We ran r2SCAN meta-GGA on hexagonal TiAl<sub>3</sub>C<sub>3</sub> (P6<sub>3</sub>/mmc) and found that its B<sub>0</sub> is 193 GPa.
When tetragonal Y<sub>2</sub>IrPt<sub>3</sub>Ga<sub>4</sub> (P-4m2) is calculated with r2SCAN meta-GGA, the B<sub>0</sub> is 147 GPa.